First-principles data

Within RPBE//r²SCAN+rVV10, the etch step (*O)2SiF2 + PF5(g) → (*O)SiF3 + *OPF4 (PF5 breaking the Si-O back bond; once the site has reacted with 1 HF) on a-SiO2 surface with OH coverage of 4.1 nm⁻² (at the Si atom initially bonded to two F (1.57, 1.58 Å) and two O (1.59, 1.61 Å), 1.59 Å bond cleaved, 1.45 nm² surface cell) (remark: not checked against measurements; one patch of a glass that a learned potential made; one site of one small amorphous model; the surface is metastable, as it has a lower form) is found to have an E_ads = E(surface + reactant) − E(surface) − E(reactant) of 0.31 eV and an energy of the product state with respect to the non-interacting reactants of 0.07 eV.

The etch step Cl2(g) → Cl (on a further Si and a further Si) + Cl (on a further Si), with the surface's Si-Si parted (the first reaction of Cl2 near the Si-Si back bond of (*Si)SiCl3; once the site has reacted with 2 HCl) on Si(100)-(2×1), with one H on each dimer atom (1.18 nm² cell) was studied in rev-vdW-DF2//r²SCAN+rVV10 (remark: not checked against measurements), where its E_ads of the reactant prior to reaction (more negative = stronger binding) equals -0.24 eV and its reaction energy ΔEr from the isolated reactants to the product equals -0.61 eV.

Within HSE06-D3(BJ)//r²SCAN+rVV10, the reaction B(CH3)3(g) → B(CH3)2* + CH3* (dissociative adsorption; B(CH3)2 goes to the C atom and CH3 to the Si atom) at two bonded surface atoms (bare Si and bare C) on 4H-SiC(11-20) that is otherwise covered with H (surface supercell of 1.07 nm²) (remark: not checked against measurements) is found to have an adsorption energy before reaction, E(adsorbed) − E(separated) of -0.56 eV and an overall reaction energy, from the separated reactants to the product of -2.26 eV.

The reaction SiH2Cl2(g) → SiHCl2* + H* (dissociative adsorption; SiHCl2 goes to the Ge atom and H to the Si atom) at the two atoms of one dimer (bare Ge and bare Si) on clean germanium (001) surface with a 2×1 reconstruction (surface supercell of 2.56 nm²) was studied in rev-vdW-DF2//r²SCAN+rVV10 (remark: not checked against measurements), where its adsorption energy before reaction, E(adsorbed) − E(separated) equals -0.43 eV and its overall reaction energy, from the separated reactants to the product equals -1.72 eV.